According to r2SCAN, Pt$_{4}$Cu$_{3}$ (0001) (R$\bar{3}$m, no. 166) has a surface energy γ of 1.1 J/m^2.
At the spin-polarised G₀W₀@HSE06 level, SrCe2O4 (Fd-3m) (start: HSE06) shows a separation between the conduction band edge and the lowest unoccupied d level in G₀W₀ starting from HSE06 of 0.29 eV.
Experiment gives Zr2SnC (P63/mmc) a density of 7.16 g/cm³ (211 MAX phase, theoretical density from lattice parameters). According to r2SCAN, zirconium tin carbide MAX phase has a density ρ of 7.19 g/cm3, an energy relative to competing phases of -17 meV atom⁻¹, an E$_{coh}$ per atom of 6.44 eV/atom and a total density of states (TDOS) at E$_{F}$ of 0.39 per eV per atom.
At the HSE06 level, BaCaSiO$_{4}$ (P2$_{1}$2$_{1}$2$_{1}$, no. 19) shows a calculated E$_{g}$ of 6.8 eV.
According to r2SCANh, YTa$_{3}$O$_{9}$ (P2$_{1}$/m, no. 11) has a calculated direct band gap of 4.92 eV, a calculated E$_{g}$ (with SOC) of 4.71 eV, a density ρ of 8.05 g/cm3 and an energy relative to competing phases of 2 meV atom⁻¹.
At the r2SCAN level, La$_{47}$NbAl$_{16}$ (I4/mmm, no. 139) (spin polarisation off) shows a density ρ of 5.97 g/cm3, an E$_{coh}$ per atom of 4.09 eV/atom and a total density of states (TDOS) at E$_{F}$ of 1.115 per eV per atom.
At the r2SCAN level, Al$_{2}$Nb$_{6}$O$_{11}$ (01$\bar{1}$1) (P$\bar{3}$m1, no. 164) (remark: may be polar) shows a surface energy γ of 1.8 J/m^2.
At the r2SCAN+rVV10 level, molybdenum tetraboride (10$\bar{1}$1) (P6$_{3}$/mmc, no. 194) shows a surface energy γ of 3.3 J/m^2.